Computed values

MoCl5 adsorbed on a full inhibitor layer of 3-hexyne (bound by hexyne → C6H9* + ½ H2; 3.4 per nm²), less one molecule per cell, on bare Co(0001) (1.47 nm² cell, gas at 10 Pa) was studied in transition-state theory on r2SCAN+rVV10 (remark: not checked against measurements; with estimated vibrations), where its log10 of the equilibrium fractional coverage by the intact molecule, ignoring reactions (400 °C) equals 0.0.

MoOF4 adsorbed on β-Si3N4(0001) with mixed OH/NH termination (6.0 and 6.0 groups per nm², respectively) (A = 1.50 nm², P = 10 Pa) was studied in transition-state theory on r2SCAN+rVV10 (remark: not checked against measurements; includes a surface proton's move; the slab has a lower form), where its log10 of the equilibrium fractional coverage by the intact molecule, ignoring reactions (250 °C) equals -2.6.

Within transition-state theory on HSE06-D3(BJ)//r2SCAN+rVV10, H2 adsorbed on a full inhibitor layer of ethanethiol (bound by EtSH + OH* → C2H5S* + H2O; 4.5 per nm²) on amorphous Al2O3 with 7.2 OH per 100 Å² of surface (A = 1.11 nm², P = 10 Pa) (remark: r2SCAN+rVV10 missed its lab check on layers' densities and losses; one patch of a glass that a learned potential made; the slab has a lower form) is found to have a log10 of the equilibrium fractional coverage by the intact molecule, ignoring reactions (250 °C) of -7.8.

(cyclopentadienyl)tris(dimethylamido)zirconium adsorbed on a full inhibitor layer of aniline (bound by aniline → C6H6N* + ½ H2; 2.0 per nm²) on clean W(110) (A = 1.48 nm², P = 10 Pa) was studied in transition-state theory on r2SCAN+rVV10 (remark: not checked against measurements; its electronic state is in doubt; with estimated vibrations), where its log10 of the equilibrium fractional coverage by the intact molecule, ignoring reactions (250 °C) equals -5.2.

H2 adsorbed on methylated amorphous SiO2 (a model of SiOCH), with 2.8 Si-CH3 and 1.4 OH per nm², carrying the product of O-H* + Ru(dmbd)(CO)3 → O-Ru(CO)3(dmbd·H)* (A = 1.45 nm², P = 10 Pa) was studied in transition-state theory on ωB97M-V//r2SCAN+rVV10 (remark: not checked against measurements; one patch of a glass that a learned potential made; the slab may have a lower form), where its log10 of the equilibrium fractional coverage by the intact molecule, ignoring reactions (250 °C) equals -7.5.

Within transition-state theory on r2SCAN+rVV10, diethyl sulfide adsorbed on clean Mo(110) (A = 1.12 nm², P = 10 Pa) is found to have a log10 of the equilibrium fractional coverage by the intact molecule, ignoring reactions (250 °C) of 0.0.

Tricarbonyl(trimethylenemethane)ruthenium adsorbed on a full inhibitor layer of methanethiol (bound by MeSH → CH3S* + ½ H2; 6.3 per nm²), less one molecule per cell, on bare Ru(0001) (1.57 nm² cell, gas at 10 Pa) was studied in transition-state theory on rev-vdW-DF2//r2SCAN+rVV10 (remark: not checked against measurements; with estimated vibrations), where its log10 of the equilibrium fractional coverage by the intact molecule, ignoring reactions (250 °C) equals -9.8.

Within transition-state theory on r2SCAN+rVV10, tetrakis(dimethylamido)hafnium adsorbed on a full inhibitor layer of ethanol (bound by EtOH + OH* → C2H5O* + H2O; 5.9 per nm²), less one molecule per cell, on amorphous HfO2 with 6.7 OH per 100 Å² of surface (A = 1.19 nm², P = 10 Pa) (remark: not checked against measurements; one patch of a glass that a learned potential made; with estimated vibrations) is found to have a log10 of the equilibrium fractional coverage by the intact molecule, ignoring reactions (250 °C) of -8.0.

Within transition-state theory on rev-vdW-DF2//r2SCAN+rVV10, tetrakis(dimethylamido)hafnium adsorbed on a full inhibitor layer of hexanethiol (bound by HexSH → C6H13S* + ½ H2; 6.1 per nm²) on clean Cu(111) (A = 1.48 nm², P = 10 Pa) (remark: not checked against measurements; with estimated vibrations) is found to have a log10 of the equilibrium fractional coverage by the intact molecule, ignoring reactions (250 °C) of -12.3.

MoCl5 adsorbed on a full inhibitor layer of 1,3-dimethylimidazol-2-ylidene (bound by IMe → C5H7N2* + ½ H2; 3.4 per nm²), less one molecule per cell, on bare (100) face of TiN (A = 1.78 nm², P = 10 Pa) was studied in transition-state theory on r2SCAN+rVV10 (remark: not checked against measurements; its electronic state is in doubt; with estimated vibrations), where its log10 of the equilibrium fractional coverage by the intact molecule, ignoring reactions (400 °C) equals 0.0.

Within transition-state theory on optB88-vdW//r2SCAN+rVV10, bis(ethylcyclopentadienyl)ruthenium adsorbed on a full inhibitor layer of trimethoxy(propyl)silane (bound by Si(nPr)(OMe)3 + H* → SiC5H13O2* + CH4O; 1.6 per nm²) on amorphous Ta2O5 with 4.7 OH per 100 Å² of surface (A = 1.27 nm², P = 10 Pa) (remark: not checked against measurements; one patch of a glass that a learned potential made; the slab has a lower form; with estimated vibrations) is found to have a log10 of the equilibrium fractional coverage by the intact molecule, ignoring reactions (250 °C) of -3.4.

PCl3 adsorbed on bare Si0.5Ge0.5(100) slab whose surface dimers are buckled with p(2×2) periodicity (A = 1.22 nm², P = 10 Pa) was studied in transition-state theory on rev-vdW-DF2//r2SCAN+rVV10 (remark: not checked against measurements; one random arrangement of the alloy), where its log10 of the equilibrium fractional coverage by the intact molecule, ignoring reactions (250 °C) equals -5.3.

Tricarbonyl(trimethylenemethane)ruthenium adsorbed on a full inhibitor layer of (dimethylamino)trimethylsilane (bound by SiMe3(NMe2) + H* → SiC3H9* + C2H7N; 3.0 per nm²) on hydroxylated m-ZrO2(-111) with 4.5 bridging OH/nm² (A = 1.33 nm², P = 10 Pa) was studied in transition-state theory on ωB97M-V//r2SCAN+rVV10 (remark: not checked against measurements; with estimated vibrations), where its log10 of the equilibrium fractional coverage by the intact molecule, ignoring reactions (250 °C) equals -9.6.

Within transition-state theory on rev-vdW-DF2//r2SCAN+rVV10, MoOCl4 adsorbed on clean Pt(111) (A = 1.07 nm², P = 10 Pa) (remark: this method missed its lab check on desorption; its electronic state is in doubt) is found to have a log10 of the equilibrium fractional coverage by the intact molecule, ignoring reactions (250 °C) of 0.0.